* rearranged form of bare monoclinic HfO2(001), then modified (O replaced by 2 F: 11.4 per nm²), recoil ejection of HfF4 from the surface, kick along the outward normal to the group HfF4 as a whole with ligands that it shared with its neighbours, which has 2 Hf-O, 1 Hf-F and 4 F-Hf bonds to the surface and whose Hf lies 1.22 Å below the highest atom, 1.06 nm² cell at 0 K, one trajectory after a recoil of 19.1 eV: r2SCAN molecular dynamics (remark: may be off, as the trajectory didn't conserve energy well) outward normal displacement Δz of HfF4 at 134.59 fs 3.53 angstrom, outward normal displacement Δz of HfF4 at 164.08 fs 4.04 angstrom, outward normal displacement Δz of HfF4 at 195.78 fs 4.50 angstrom, outward normal displacement Δz of HfF4 at 235.88 fs 5.03 angstrom, outward normal displacement Δz of HfF4 at 275.18 fs 5.52 angstrom, outward normal displacement Δz of HfF4 at 316.13 fs 6.01 angstrom